Computed values

## Os3Ru/Os(0001) at +2% strain, 400 °C, 1 Pa
RPBE results
remark: counted from water less hydrogen
energy of oxygen in the adsorbed state: -0.36 eV